oxygen vacancy with incorporated hydrogen near the interface between amorphous Al2O3 and the amorphous SiO2 beneath it, 2.6 Å into the a-Al2O3 from interface 1
functional: HISS
remark: one site in one model; not checked against measurements
binding energy (positive if bound) relative to a free H atom (charge +1 before and after): 3.74 eV

In_Si–H complex near the SiO2/Si(001) interface (model 3), 3.4 Å on the silicon side of interface no. 1
functional: HISS
remark: one site in one model; the passivant doesn't stay bonded at the defect; its rebonding leaves an atom further out short of a bond; its depth differs with its charge; not checked against measurements
binding energy (positive if bound) relative to a free H atom (charge -1 before and after): 0.83 eV

C vacancy with added H near the interface of nitrided SiO2 on the polar faces of 4H-SiC, nitrided SiO2/4H-SiC interface 1 (Si face, (0001)), 3.8 Å into the 4H-SiC
functional: HISS
remark: one site in one model; the passivant doesn't stay bonded at the defect; the defect moves or rebonds away from this site; not checked against measurements
binding energy (positive if bound) relative to a free H atom (charge -1 before and after): 2.73 eV
binding energy (positive if bound) relative to a free H atom (charge -2 before and after): 1.91 eV
binding energy (positive if bound) relative to a free H atom (Fermi level at the CBM of 4H-SiC): 1.91 eV

substitutional carbon (C_O) with additional hydrogen near the a-Al2O3/a-InGa3Zn2O8 heterointerface, 5.9 Å into the a-InGa3Zn2O8 from interface 1
functional: HISS
remark: one site in one model; includes a wider rearrangement of the stack; an unsure charge correction; the passivant doesn't stay bonded at the defect; not checked against measurements
binding energy (positive if bound) relative to a free H atom (charge +4 before and after): 0.90 eV

Cu on Ga's site with added H near the interface of amorphous SiO2 on amorphous InGaZnO4, 2.8 Å into the amorphous InGaZnO4 from interface 1
functional: HISS
remark: one site in one model; not checked against measurements
binding energy (positive if bound) relative to a free H atom (charge +2 before and after): 5.29 eV
binding energy (positive if bound) relative to a free H atom (charge +1 before and after): 4.11 eV
binding energy (positive if bound) relative to a free H atom (charge 0 before and after): 4.91 eV

W on Ga's site with added H near the interface of amorphous SiO2 on β-Ga2O3(-201), site 2.6 Å deep in the β-Ga2O3 layer from interface 1
functional: DFT-r2SCAN
remark: one site in one model; includes a wider rearrangement of the stack; not checked against measurements
binding energy (positive if bound) relative to a free H atom (charge 0 before and after): 2.16 eV

Mg on Ga's site with added H near the interface of Al2O3 on GaN(0001), 0.6 Å into the GaN from interface 1, the Ga face, (0001), of GaN against Al2O3
functional: HISS
remark: one site in one model; not checked against measurements
binding energy (positive if bound) relative to a free H atom (charge 0 before and after): 4.59 eV
binding energy (positive if bound) relative to a free H atom (Fermi level at the VBM of GaN): 3.85 eV
binding energy (positive if bound) relative to a free H atom (Fermi level at mid-gap of GaN): 2.92 eV
binding energy (positive if bound) relative to a free H atom (Fermi level at the CBM of GaN): 0.89 eV